Calculated properties

Al-doped Si3Ge (P-4m2, 1.5×10²¹ cm⁻³, 12.5% of Ge sites substituted), long-range-ordered alloy, regularly spaced neutral dopants, constrained to the pristine r2SCAN cell, no SO coupling
functional: HSE06 on r²SCAN geometries
remark: this method missed its lab check
conductivity effective mass of the undoped host with the same number of holes in the rigid-band model: 0.375 m0
unscreened free-carrier plasma energy from rigid emptying of the undoped host's valence bands to the same hole concentration: 2.36 eV

the reaction H2* → 2 H* on Si-terminated tetragonal MoSi2(112) precovered with 16.9 Si per nm², 1.24 nm² cell
functional: harmonic transition-state theory on rev-vdW-DF2
remark: this method missed its lab check on clean surfaces' barriers; the surface itself rearranges; the layer rearranges into a lower form than its reference; the layer has a lower arrangement that the search missed; counts from the reactant's rearranged layer
log10 of the forward rate coefficient in s⁻¹ at 200 °C: 3.6
log10 of the forward rate coefficient in s⁻¹ at 300 °C: 4.8
log10 of the forward rate coefficient in s⁻¹ at 400 °C: 5.6
log10 of the reverse reaction rate per site in s⁻¹ at unit coverages and 300 °C: -4.3

vacant O site near the interface of SiO2 on both polar faces of GaN, 0.7 Å into the amorphous SiO2 from interface 1, the Ga face, (0001), of GaN against SiO2, total charge +2, reaction: H in the O vacancy + H on a nearby anion → the vacancy + H2
functional: r²SCAN + harmonic transition-state theory
remark: one path at one site in one model; only H's modes are counted; no tunnelling; not checked against measurements
kinetic isotope effect on the reverse rate constant, kH/kD, at 125 °C: 1.6
kinetic isotope effect on the reverse rate constant, kH/kD, at 400 °C: 1.8

Si(100)-(2×1), with one F on each dimer atom, etch step (*Si)SiF3 → *SiF + SiF2(g) (SiF2 leaving; once the site has reacted with 2 F2; Ge in place of one of the site's Si neighbours), 1.18 nm² cell
functional: transition-state theory on RPBE//r²SCAN+rVV10
remark: r2SCAN+rVV10 missed its lab check on barriers; the products lie above the transition state
log10 of the rate constant of the barrier-crossing step at 25 °C, with k in s⁻¹: -19.5
log10 of the rate constant of the barrier-crossing step at 250 °C, with k in s⁻¹: -5.5
log10 of the rate constant of the barrier-crossing step at 600 °C, with k in s⁻¹: 2.0

ScNi4As2 (P42/mnm), r2SCAN structure
functional: HSE06 + Boltzmann transport with a constant mean free path
remark: the same calculation in r2SCAN missed its lab check; the mean Hall coefficient's sign depends on the scattering that is assumed; so anisotropic that a polycrystal's value can lie far from the mean
normal Hall coefficient at 295 K (low field along a, negative for n-type conduction): -2.77 ×10⁻¹⁰ m³/C
low-field ordinary RH (295 K, H ∥ c): -3.26 ×10⁻¹⁰ m³/C
ordinary RH at 295 K (low-field limit, directional average, negative if electron-like): -2.94 ×10⁻¹⁰ m³/C

the aqueous conversion of [Ce(HO2)2(H2O)5]²⁺ (distorted tricapped trigonal prismatic, singlet, ligand bound by 2 O and 2 OH, protonated at coordinated O ×2) to [Ce(HO2)2(H2O)6]²⁺ (bicapped square antiprismatic, singlet, ligand bound by 2 O and 2 OH, protonated at coordinated O ×2), balanced by liquid water; ligand, in any protonation state: peroxide
functional: ωB97M-V/SMD//B3LYP-D4 with no outer waters
remark: not checked against measurements
standard free energy change ΔG° at 25 °C: 1.8 kJ mol⁻¹

amorphous InGaZnO4, Zn atom (bonded to 5 O; to 6 O without the defect; 2.43 Å from the defect) at an O vacancy (charge +2; the missing O was bonded to 2 In, 1 Ga and 1 Zn; nearest metals In at 2.3 Å, Zn at 2.4 Å, In at 2.5 Å, Ga at 2.8 Å and Zn at 3.3 Å)
functional: DFT-r2SCAN
remark: such values missed their lab check; a learned potential made the glass
⁶⁷Zn C_Q: 16.5 MHz
quadrupolar asymmetry parameter ηQ: 0.30

α-cristobalite SiO2(101) with 2.4 OSiMe3 and 2.4 OH per nm², C atom (in CHF2; bonded to H and 2 F, and to C of the surface) of reacted CF2 (turned into CHF2 (with H from the slab, on C)), coverage 0.61 per nm²
functional: PBEsol ΔSCF on r²SCAN+rVV10 geometries
remark: its lab check passed, but had no case like this; one of several forms of this termination; other products may be lower
binding energy Eb of the carbon 1s level with respect to the vacuum level of the surface without adsorbates (calibrated to one measured line): 294.75 eV

m-HfO2 (010) slab in vacuum (P21/c, 6 cation layers), exchange of one O for 2 F on both faces, 2 per face per 26 Å² cell
functional: r²SCAN on r²SCAN+rVV10 geometries
remark: not checked against measurements
surface energy (mean of both faces, relative to the crystal and free HF and H2O at 0 K): -1.20 J/m^2
relative energy (references: monoclinic P21/c bulk, free HF and free H2O, 0 K): -328.8 meV per cation
formation energy of the F-substituted slab from the clean slab and HF with loss of H2O, per O replaced by 2 F (negative if favourable): -2.272 eV
vacuum-level difference ΔE_vac between the two sides (absolute value): 0.00 eV

gas-phase reaction Ti(NMe2)4(AsH3) → Ti(NMe2)4 + AsH3
functional: ωB97M-V//PBE0-D3(BJ)
remark: not checked against measurements; a ligand is only loosely held
enthalpy of bond dissociation at 298 K: 12.2 kJ mol⁻¹
ΔGr at 298 K and 1 bar: -26 kJ mol⁻¹
ΔGr at 500 K and 1 bar: -54 kJ mol⁻¹
ΔGr at 700 K and 1 bar: -81 kJ mol⁻¹

gas-phase reaction Ti(OtBu)4 + H2S → Ti(OtBu)3(SH) + tBuOH
functional: transition-state theory on ωB97M(2)//PBE0-D3(BJ)
remark: not checked against measurements; the saddle lies below the separated products; the barrier from the reactants' complex may be much higher
base-10 logarithm of the per-molecule reaction rate in s⁻¹ at 200 °C and p(co-reactant) = 100 Pa: -2.6
base-10 logarithm of the per-molecule reaction rate in s⁻¹ at 300 °C and p(co-reactant) = 100 Pa: -1.9
base-10 logarithm of the per-molecule reaction rate in s⁻¹ at 400 °C and p(co-reactant) = 100 Pa: -1.4

amorphous Ga2O3, Ga atom (bonded to 5 O; 3.56 Å from the defect) at an O vacancy holding one H (charge +1; as H on metal; the missing O was bonded to 3 Ga; nearest metals Ga at 1.7 Å, Ga at 1.9 Å, Ga at 2.5 Å, Ga at 3.1 Å and Ga at 3.5 Å)
functional: DFT-r2SCAN
remark: not checked against measurements; a learned potential made the glass; without the cell's charged background, about 0.2 eV higher per unit of positive charge; with the core hole its sign may differ
initial-state chemical shift of the Ga 1s binding energy from its mean in the defect-free film: -0.03 eV
initial-state ΔBE(Ga 1s) vs. the same atom without the defect: 0.09 eV

the gas-phase ion-pair formation e⁻ + C2F3Br → CFBrCF⁺ (rearranged) + F⁻ + e⁻, parent molecule: bromotrifluoroethylene
functional: ωB97M-V//ωB97X-D3(BJ)
remark: not checked against measurements; a ground state's spin is unsure
thermodynamic threshold energy at 0 K: 11.55 eV

gaseous MoO(NH2)2, name: diamidooxomolybdenum
functional: binary-encounter-Bethe (BEB) theory on Hartree-Fock orbitals with an ωB97M-V threshold
remark: not checked against measurements; Hartree-Fock's electronic state may differ from DFT's; a ground state's spin is unsure
k_ion (Maxwellian electrons, kBT = 2 eV): 7.4e-16 m³/s
k_ion (Maxwellian electrons, kBT = 3 eV): 3.9e-15 m³/s
k_ion (Maxwellian electrons, kBT = 5 eV): 1.9e-14 m³/s
k_ion (Maxwellian electrons, kBT = 10 eV): 8.3e-14 m³/s

a-Al2O3 with a surface OH coverage of 7.2 per nm², reaction O-H* + Mo(NtBu)2(NMe2)2 → O-Mo(NtBu)2(NMe2)* + HNMe2 (Mo(NtBu)2(NMe2)2 = bis(tert-butylimido)bis(dimethylamido)molybdenum) at a full inhibitor layer of (dimethylamino)trimethylsilane (bound by SiMe3(NMe2) + H* → SiC3H9* + C2H7N; 2.7 per nm²), less one molecule per cell,, surface cell area 1.11 nm²
functional: ωB97M-V//r²SCAN+rVV10
remark: not checked against measurements; from a constrained structure, not a true saddle; one patch of a glass that a learned potential made; the slab has a lower form; the true top may be higher
apparent activation energy relative to the separated reactants: -0.51 eV
shift of the transition-state energy by the inhibitor, inhibited less uninhibited surface, each at its best site: 0.74 eV

the aqueous cleavage of the Si-C bond of SiF3-CH3 (a cluster model of a low-k organosilicate) by OH⁻, 3 further explicit waters, etchant at 1 mol/L, associative path
functional: DLPNO-CCSD(T)/CBS//B3LYP-D4 plus ωB97M-V/SMD solvation
remark: this method missed its lab check; the change with temperature is unreliable
log10 of the pseudo-first-order Eyring rate constant per bond in s⁻¹ at 80 °C and 1 mol/L etchant: -9.3